Computed values

| formula | space group | system | functional | remark | result |
|---|---|---|---|---|---|
| tetragonal Zn2SiO4 | I-42d | Mn_Zn, 1 in every 12 substituted | PBEsol+DMFT | - | maximum long-time d-shell magnetic moment in the paramagnetic phase 4.848 Bohr magnetons; maximum instantaneous local moment of a d shell 4.863 Bohr magnetons |
| rhombohedral Sn2Se3(10-11) surface | R-3c | 8.7 Å thick layer | r²SCAN | - | surface energy σ 0.27 J/m^2 |
| cubic Yb4As3 | I-43d | - | HSE | - | mean density of states in a window of roughly ±0.4 eV centred on EF 0.518 states/eV per atom |
| Pt4AuCu | P4/mmm | - | r²SCAN | - | calculated Eg 0.00 eV |
| tetragonal YRhAu2 | P4/mmm | Sr_Y, 1 in every 8 substituted | r²SCAN+SOC | doubtful | mean density of states in a window of roughly ±0.4 eV centred on EF 0.148 states/eV per atom |
| rhombohedral Y2BiTe | R-3m | S_Te, 1 in every 7 substituted | r²SCAN | - | ΔE_sub -0.93 eV |
| tetragonal Au12Ag3Al | P4/mmm | In_Au (site 2 of 5), 1 in every 24 substituted | r²SCAN | - | mean density of states in a window of roughly ±0.4 eV centred on EF 0.275 states/eV per atom |
| La2Pt3IrSn4 | C222 | neutral La vacancy, 30-atom cell | vdW-DF-cx | - | mean density of states in a window of roughly ±0.4 eV centred on EF 0.582 states/eV per atom |